Computed values

Task: estimate the RPBE result for the CuPt4Pd9Cr8Mg2 (001) surface in P4/mmm.
Answer: RPBE ΔE_ads(*O) 0.15 eV, ΔE_ads(CO) at the RPBE level -1.18 eV and energy of adsorption of O minus that of CO using the Hammer–Hansen–Nørskov revised PBE (RPBE) functional 1.33 eV

Q: What does RPBE give for the Nb2TiScC3N (001) surface in P4/nmm (slab: large)?
A: The RPBE ΔE_ads(*O) is 1.36 eV.

Q: What does RPBE give for the (001) surface of Pd7PtIn2Al2 in Pm?
A: The RPBE ΔE_ads(*O) is 1.69 eV, the ΔE_ads(CO) at the RPBE level is -0.81 eV and the energy of adsorption of O minus that of CO using the Hammer–Hansen–Nørskov revised PBE (RPBE) functional is 2.50 eV.

Task: estimate the RPBE result for the (001) surface of Pd2Cu10AgAu11 in P4/mmm.
Answer: RPBE ΔE_ads(*O) 2.72 eV, ΔE_ads(OOH) at the RPBE level 4.32 eV and energy of adsorption of O minus that of OOH using the Hammer–Hansen–Nørskov revised PBE (RPBE) functional -1.60 eV

Q: What does RPBE give for the Cu12Bi20Y2KO24Se10 (001) surface in P4mm (remark: relaxed again to a c axis 9% longer than its try's)?
A: The RPBE ΔE_ads(*O) is 0.78 eV.

Q: What does RPBE give for the CrAlFeO4 (110) surface in P4122?
A: The RPBE ΔE_ads(*O) is 0.51 eV, the ΔE_ads(CO) at the RPBE level is -1.27 eV and the energy of adsorption of O minus that of CO using the Hammer–Hansen–Nørskov revised PBE (RPBE) functional is 1.78 eV.

Q: What does RPBE give for the TaTi3Ba2As4O2 (001) surface in Cmmm?
A: The RPBE ΔE_ads(*O) is 0.18 eV.

Q: What does RPBE give for the (112) surface of LaNiIrAs2 in P4/nmm?
A: The RPBE ΔE_ads(*O) is 0.25 eV, the ΔE_ads(CO) at the RPBE level is -1.39 eV and the energy of adsorption of O minus that of CO using the Hammer–Hansen–Nørskov revised PBE (RPBE) functional is 1.64 eV.

Task: estimate the RPBE result for the TlIr8W (100) surface in Cmmm.
Answer: RPBE ΔE_ads(*O) 1.43 eV

Q: What does RPBE give for the Ti22N29 (001) surface in C2/m (slab: large)?
A: The RPBE ΔE_ads(*O) is 1.45 eV.

Q: What does RPBE give for the L12 Al3Hf (111) surface?
A: The RPBE ΔE_ads(*O) is -1.43 eV.

Q: What does RPBE give for the (001) surface of KIr2B2 in I4/mmm?
A: The RPBE ΔE_ads(*O) is -1.31 eV, the ΔE_ads(CO) at the RPBE level is -0.70 eV and the energy of adsorption of O minus that of CO using the Hammer–Hansen–Nørskov revised PBE (RPBE) functional is -0.61 eV.

Task: estimate the RPBE result for the (110) surface of CoRh2Zn in Fm-3m (slab: large).
Answer: RPBE ΔE_ads(*O) 0.50 eV

Q: What does RPBE give for the PbPd5Sb (001) surface in I4/mmm (remark: relaxed again to a volume 11% larger than its try's)?
A: The RPBE ΔE_ads(*O) is 1.46 eV, the ΔE_ads(OH) at the RPBE level is 0.56 eV and the energy of adsorption of O minus that of OH using the Hammer–Hansen–Nørskov revised PBE (RPBE) functional is 0.91 eV.

Q: What does RPBE give for NbGaSi in Cmcm (slab: large) (remark: −0.94 eV and −0.93 eV on other faces)?
A: The RPBE ΔE_ads(*O) is -0.15 eV.

Q: What does RPBE give for the FeB (111) surface in Cmcm (slab: large)?
A: The RPBE ΔE_ads(*O) is -0.25 eV.